Computed values

VPtNi [Imm2] by r²SCAN -> density of states within about 0.2 eV of the Fermi level 0.750 states/eV per atom, mean Fermi velocity 3.831 10⁵ m/s
Ti3VSi4 [Pm] by r²SCAN -> density of states within about 0.2 eV of the Fermi level 0.501 states/eV per atom
BaSn [Cmcm] by PBE -> density of states within about 0.2 eV of the Fermi level 0.393 states/eV per atom, mean Fermi velocity 3.318 10⁵ m/s
fluorite-type SnO2 [Fm-3m] by PBE -> density of states within about 0.2 eV of the Fermi level 0.030 states/eV per atom
Y2ScBN4 [I4/mmm] by PBE (remark: doubtful) -> density of states within about 0.2 eV of the Fermi level 0.133 states/eV per atom
cubic Laves phase lanthanum dialuminide by revPBE -> density of states within about 0.2 eV of the Fermi level 0.641 states/eV per atom
Ta2VC2Si [I4mm], in the Ta2NbC2Si lattice by r²SCAN -> density of states within about 0.2 eV of the Fermi level 0.309 states/eV per atom
PbTiN2 [P-6m2] by r²SCAN -> density of states within about 0.2 eV of the Fermi level 0.680 states/eV per atom, mean Fermi velocity 2.989 10⁵ m/s, spin polarisation near the Fermi level 58.87 %, largest spin moment on one atom 0.856 μB
Pb2Ni2Te5 [P-3m1] by rVV10 -> density of states within about 0.2 eV of the Fermi level 0.593 states/eV per atom
IrNi3GeSi3 [Pm] by PBEsol -> density of states within about 0.2 eV of the Fermi level 0.279 states/eV per atom
Ni2NH [P-4m2] by revTPSS (remark: doubtful) -> density of states within about 0.2 eV of the Fermi level 0.234 states/eV per atom
B2 TiRu [Pm-3m], at 10 GPa by PBE -> density of states within about 0.2 eV of the Fermi level 0.256 states/eV per atom, mean Fermi velocity 7.604 10⁵ m/s
tetragonal tungsten disilicide [I4/mmm], -2% axial strain in the [100] direction by PBEsol -> density of states within about 0.2 eV of the Fermi level 0.097 states/eV per atom, energy relative to the unstrained cell 6.919 meV/atom, uniaxial stress, positive in tension -8.325 GPa
hcp cadmium [P6_3/mmc] by PBE -> density of states within about 0.2 eV of the Fermi level 0.249 states/eV per atom, Drude plasma energy (mean over directions) 7.730 eV, Drude plasma energy (in the basal plane) 7.642 eV, Drude plasma energy (along c) 7.903 eV, resistivity times mean free path, ρλ (mean over directions) 12.33 10⁻¹⁶ Ω m², resistivity times mean free path, ρλ (in the basal plane) 12.32 10⁻¹⁶ Ω m²
calcite-type vanadium borate [R-3c], (0001) in-plane biaxial strain of +2.4% by PBEsol -> density of states within about 0.2 eV of the Fermi level 0.442 states/eV per atom, spin polarisation near the Fermi level 100 %, largest spin moment on one atom 1.583 μB, mean in-plane stress, positive in tension 9.542 GPa
HfZrNbN3 [P3m1], (0001) in-plane biaxial strain of +1.6% by r²SCAN -> density of states within about 0.2 eV of the Fermi level 0.335 states/eV per atom, energy relative to the unstrained cell 7.909 meV/atom, mean in-plane stress, positive in tension 6.934 GPa
AgAlTe2 [P-3m1], +3% biaxial strain in the (0001) plane by rSCAN (remark: doubtful) -> density of states within about 0.2 eV of the Fermi level 0.100 states/eV per atom
TiHfCN [P4/mmm] by PBE -> density of states within about 0.2 eV of the Fermi level 0.293 states/eV per atom, mean Fermi velocity 6.701 10⁵ m/s, shear modulus (Hill average) 190.2 GPa, Young's modulus (Hill average) 458.0 GPa, elastic constant C11 525.2 GPa, elastic constant C12 165.3 GPa
CdSn3O4 [Pm-3m], on the lattice of CdNi3O4 by PW91 -> density of states within about 0.2 eV of the Fermi level 0.150 states/eV per atom
B2 CoGa [Pm-3m], (110) in-plane biaxial strain of +3% by WC -> density of states within about 0.2 eV of the Fermi level 0.648 states/eV per atom, mean Fermi velocity 2.668 10⁵ m/s
VMo4 [Fmmm] by PBEsol -> density of states within about 0.2 eV of the Fermi level 0.554 states/eV per atom
Ba3Al3SiGe2 [R32], (0001) in-plane biaxial strain of +4.5% by PBE -> density of states within about 0.2 eV of the Fermi level 0.601 states/eV per atom, mean in-plane stress, positive in tension 4.101 GPa
Si7C [Amm2] by MS2 -> density of states within about 0.2 eV of the Fermi level 0.040 states/eV per atom
AgCu4 [C2/m] by PBEsol -> density of states within about 0.2 eV of the Fermi level 0.293 states/eV per atom